DFT results

According to PBEsol (partly with r2SCAN force constants) + T-matrix and Boltzmann transport, substitutional Pt on the Mg site in rock-salt MgO (net charge +2 per defect, number density 1 x 10^20/cm^3, scattering by free charge carriers excluded) (remark: the same calculation in r2SCAN missed its lab check on dopants that give free carriers; the defect's scattering is probably a little low) has a mode-averaged phonon-defect scattering rate at 2 THz with only the interatomic force constants (IFCs) perturbed of 0.048 ns⁻¹, a mode-averaged phonon-defect scattering rate at 3 THz with only the interatomic force constants (IFCs) perturbed of 0.23 ns⁻¹, a mode-averaged phonon-defect scattering rate at 4 THz with only the interatomic force constants (IFCs) perturbed of 0.73 ns⁻¹, a mode-averaged phonon-defect scattering rate at 6 THz with only the interatomic force constants (IFCs) perturbed of 9.7 ns⁻¹, a mode-averaged phonon-defect scattering rate at 8 THz with only the interatomic force constants (IFCs) perturbed of 61 ns⁻¹ and a mode-averaged phonon-defect scattering rate at 12 THz with only the interatomic force constants (IFCs) perturbed of 180 ns⁻¹.
At the ωB97X-D3(BJ) level, gaseous AlHMe2⁻ (doublet, anion of: hydridodimethylaluminium (DMAH)) (remark: the ion is at best metastable) shows a distance from the aluminum centre to a ligand hydrogen atom of 1.643 Å, a distance from the aluminum centre to a ligand carbon atom of 2.018 Å, a θ_C-Al-C of 110 ° and a C–Al–H angle of 111 °.
At the r2SCAN on PBEsol geometries level, Ta on Mo's site at the 1/2⟨111⟩ edge dislocation in Mo (space group Im-3m, #229) (1/2⟨111⟩(110) slip system, dislocation line along ⟨112⟩, one defect every 7.7 Å along the dislocation) (remark: this method missed its lab check in other metals) shows a defect–dislocation binding energy, positive for attraction of 0.24 eV.
According to GGA-PBEsol, C-doped polar orthorhombic HfO$_2$ (Pca2₁) with C on 6.25% of cation sites (at zero stress, single quasirandom Hf$_{30}$C$_2$O$_{64}$ supercell without domain walls, tensor axes: 1 long axis, 3 along P (P = 0 in fluorite)) (remark: not checked against measurements) has an e33 of -0.69 C/m2, an e31 of -1.28 C/m2, an e32 of -1.08 C/m2, an e15 of -0.21 C/m2 and an e24 of 0.52 C/m2.
According to DD-RSH-CAM, O on As's site in cubic BAs (space group F-43m) (remark: this method missed its lab check) has a highest thermodynamically stable charge state of 1 e and a lowest stable defect charge state of -1 e.
According to HSE06 on r2SCAN+rVV10 geometries, tetragonal (P42/nmc) ZrO$_2$ doped with La on 6.25% of the cation sites, with compensating vacancies on 1.56% and uncompensated vacancies on 1.56% of the O sites (fully relaxed Zr$_{30}$La$_2$O$_{62}$ supercell, one special quasi-random structure) (remark: not checked against measurements) has a computed band gap E$_g$ (counting any defect levels) of 2.11 eV.
At the rev-vdW-DF2 level, Ni(iPr-amd)2 adsorbed on Al/Ni-terminated NiAl(110) precovered with 7.3 CH3 per nm² (1.64 nm² cell, iPr-amd: N,N'-diisopropylacetamidinate) shows a longest intra-adsorbate C-C bond length of 1.54 Å, a largest Ni-N bond length inside the adsorbate of 1.95 Å, a largest C-N bond length inside the adsorbate of 1.46 Å and an adsorbate Ni–C bond length of 2.36 Å.
At the r2SCAN+rVV10 level, one H2 molecule in hydrogen-free silicon oxycarbide glass with 9 atomic percent carbon (simulated as Si$_{42}$C$_{10}$O$_{64}$) (transition state with closest guest–host pair H···O at 2.11 Å, in one cell's bottleneck, bounded by a ring of 9 Si plus 9 O and centred 2.41 Å from the nearest atom of the glass without the guest) (remark: the glass is a bond-switching model) shows a largest harmonic wavenumber of the guest species with the host immobilized of 4440 cm⁻¹, a 2nd highest harmonic frequency from the guest-only partial Hessian of 560 cm⁻¹, a 3rd highest harmonic vibrational wavenumber of the guest in the rigid glass of 330 cm⁻¹, an ω$_{harm}$ of the guest (4th highest mode, fixed host) of 220 cm⁻¹ and an ω$_{harm}$ of the guest (5th highest mode, fixed host) of 180 cm⁻¹.